First-principles data

| compound | symmetry | system | method | remark | surface energy [J/m^2] | experiment |
|---|---|---|---|---|---|---|
| KCuMnS2 (100) surface | I-4m2 | 5.8 Å thin film | MACE-MPA-0 (machine-learned potential) | - | 0.49 | - |
| In2AlGaP4 | Cm | (010) surface, 8.1 Å film | SevenNet-l3i5 (machine-learned potential) | - | 0.67 | - |
| α-quartz SiO2 | P3221 | (0001) surface, 18.4 Å film | r²SCAN | doubtful: it includes the strain energy of another functional's geometry | 2.51 | SiO2 (quartz, P3121): mean surface energy = 0.78 J/m² (powder) |
| niningerite (magnesium sulfide) | - | (001) surface plane, 15.7 Å thin film | GGA-PBE | - | 0.40 | - |
| alpha-quartz germanium dioxide (0001) surface | P3221 | 5.7 Å thin film | PBE+D3 | doubtful: it includes the strain energy of another functional's geometry | 1.74 | - |
| PdAu (100) surface | P4/nmm | 4.3 Å thin film | r²SCAN | doubtful: it includes the strain energy of another functional's geometry | 1.49 | - |
| fcc copper (110) surface | - | 18.9 Å thin film | DFT-LDA | doubtful: it includes the strain energy of another functional's geometry | 2.11 | Cu (fcc, Fm-3m): mean surface energy = 1.75 J/m² |
| Re2B | I4/mcm | (101) surface, 5.2 Å film | PET-OMAD-S (machine-learned potential) | - | 3.36 | - |
| iridium ditelluride (IrTe2) | Pa-3 | (001) surface plane, 13.1 Å thin film | PET-MAD-S 1.6 (machine-learned potential) | - | 0.32 | - |
| TaW2 | Fmmm | (001) surface, 6.7 Å film | DFT-LDA | doubtful: it includes the strain energy of another functional's geometry | 3.74 | - |
| Ti2Pt2GeSi | R3m | (11-20) surface, 6.2 Å film | PET-OMat-S (machine-learned potential) | - | 1.89 | - |
| GaAlAsSb (11-20) surface | P3m1 | 4.1 Å thin film | PET-OMat-S (machine-learned potential) | - | 0.42 | - |
| Sc5AlN6 (100) surface | C2/m | 13.4 Å thin film | DFT-LDA | doubtful: it includes the strain energy of another functional's geometry | 1.44 | - |
| yttrium oxide (Y2O3) | R-3c | (0001) surface plane, 5.1 Å thin film | r²SCAN+rVV10 | - | 1.64 | Y2O3 (cubic, Ia-3): mean surface energy = 1.66 J/m² (surface enthalpy) |
| TaRuN (100) surface | P4/nmm | 7.6 Å thin film | r²SCAN | doubtful: it includes the strain energy of another functional's geometry | 2.75 | - |
| LaY4N5 (11-20) surface | R-3m | 7.0 Å thin film | GGA-PBE | - | 1.66 | - |
| Hg3O2Cl2 (001) surface | P21/c | 16.0 Å thin film | MACE-MPA-0 (machine-learned potential) | doubtful: the cells may differ in a second way, such as a distortion that only some of them made, so their differences needn't come from the stated change | 0.12 | - |
| L12 Zr3Al (111) surface | - | 7.6 Å thin film | PET-OMAD-S (machine-learned potential) | - | 1.67 | - |
| PtPdSi2 (010) surface | Pmc21 | 17.8 Å thin film | MACE-MPA-0 (machine-learned potential) | - | 1.75 | - |
| B2 cesium chloride (110) surface | - | 11.5 Å thin film | GGA-PBE | - | 0.18 | - |
| MnNbC2 | P63/mmc | (10-10) surface, 12.2 Å film | MACE-MPA-0 (machine-learned potential) | - | 1.12 | - |
| Mn3Ga (0001) surface | P63/mmc | 8.1 Å thin film | SevenNet-0 (machine-learned potential) | - | 1.67 | - |
| Fe2RhCo | Cmcm | (001) surface, 8.3 Å film | GGA-PBE | - | 2.04 | - |
| orthorhombic nickel germanide (010) surface | - | 5.1 Å thin film | PET-OMat-S (machine-learned potential) | - | 1.33 | - |
| In3Al2P5 | R3m | (11-20) surface, 8.1 Å film | GGA-PBE | doubtful: it includes the strain energy of another functional's geometry | 0.65 | - |
| W2Mo (010) surface | Fmmm | 8.9 Å thin film | PET-OMat-S (machine-learned potential) | - | 3.06 | - |
| Hg2PBr (11-20) surface | R3m | 4.3 Å thin film | DFT-LDA | - | 0.30 | - |
| rutile hafnium oxide (001) surface | P42/mnm | 6.4 Å thin film | GGA-PBEsol | - | 1.64 | - |
| orthorhombic zinc silicon nitride (100) surface | Pna21 | 10.6 Å thin film | GGA-PBE | - | 1.83 | - |
| HfMoN2O2 (110) surface | C2/m | 7.5 Å thin film | GGA-PBEsol | doubtful: the cells may differ in a second way, such as a distortion that only some of them made, so their differences needn't come from the stated change | 0.47 | - |
| LaAgAl3 | I4mm | (100) surface, 13.1 Å film | GGA-PBE | - | 1.10 | - |
| monteponite (cadmium oxide) | - | (110) surface plane, 9.9 Å thin film | BLYP | doubtful: it includes the strain energy of another functional's geometry | 0.90 | CdO (Fm-3m): mean surface energy = 0.5 J/m² (rough surface enthalpy from heat of dissolution of powder, heat of solution calorimetry) |